Calculated properties

- ordered Ge₀.₄Si₀.₆ in R3̄m, neutral Vac_Ge (site 2 of 2), 30 atoms/cell: PBEsol calculated ε(lowest unoccupied) − ε(highest occupied) 0.000 eV
- ordered MgSn₀.₅Si₀.₅N₂ in I4̄, neutral Vac_Mg (site 1 of 2), 32 atoms/cell: SCAN calculated ε(lowest unoccupied) − ε(highest occupied) 0.964 eV
- CdHg₂Te₃ in P3m1, Bi_Te (next to 1 Cd and 3 Hg), sublattice concentration 1/12: PBE0 calculated ε(lowest unoccupied) − ε(highest occupied) 0.000 eV
- BaTlSiH in P3m1, neutral Vac_H, 36 atoms/cell: PBE calculated ε(lowest unoccupied) − ε(highest occupied) 0.000 eV
- BeCdHgSe₃ in P3m1, Au_Hg, sublattice concentration 1/4: r2SCANh calculated ε(lowest unoccupied) − ε(highest occupied) 0.000 eV
- iridium monosilicide in P2₁3, Fe_Ir, sublattice concentration 1/16: PBEsol calculated ε(lowest unoccupied) − ε(highest occupied) 0.000 eV
- SnPbSSe in R3m, neutral Vac_Sn, 28 atoms/cell: LDA calculated ε(lowest unoccupied) − ε(highest occupied) 0.000 eV
- LaZnSbO in P4/nmm, S_O, sublattice concentration 1/8: PBE+D3(BJ) calculated ε(lowest unoccupied) − ε(highest occupied) 0.000 eV
- In2Ga2AlAs5 in Cm: RPBE calculated ε(lowest unoccupied) − ε(highest occupied) 0.090 eV
- Al₇P₂As₅ in R3m, neutral Vac_P (site 1 of 2), 56 atoms/cell: HSEsol calculated ε(lowest unoccupied) − ε(highest occupied) 0.000 eV
- ZrGe₃O₈ in Immm, Bi_Ge (site 2 of 2), sublattice concentration 1/6: r²SCAN calculated ε(lowest unoccupied) − ε(highest occupied) 0.000 eV
- ordered PbZr₀.₅Ti₀.₅O₃ in Pmm2, In_Pb, sublattice concentration 1/8: r²SCAN calculated ε(lowest unoccupied) − ε(highest occupied) 0.812 eV
- ordered Sn₀.₂₅Si₀.₇₅ in P2/m, P_Si (next to 2 Si and 2 Sn), doped with 16.7% phosphorus: r²SCAN calculated ε(lowest unoccupied) − ε(highest occupied) 0.000 eV
- In2Ga2SSe3 in P3m1, Ge substituting for Ga (next to 1 In and 3 Se), under +1% of biaxial strain in the (0001) plane (on the ordered crystal's own axes), 1 in 8: PBE+D3(BJ) (remark: doubtful: the moment doesn't fit the electron count, so bands are partly filled on this k-mesh) calculated ε(lowest unoccupied) − ε(highest occupied) 0.000 eV
- lithium hexafluoroferrate(III) in P3̄1m: HSE06 calculated ε(lowest unoccupied) − ε(highest occupied) 4.939 eV, maximum local spin moment 4.341 Bohr magnetons
- Cu2ZnSnS4 in I-4, Sb substituting for Sn, 1 in 4: LDA calculated ε(lowest unoccupied) − ε(highest occupied) 0.000 eV